Calculated properties

formula & space group & theory & calculated electronic band gap [eV] \\
\hline
SnGe9Si2 & P-4m2 & HSE12s & 0.62 \\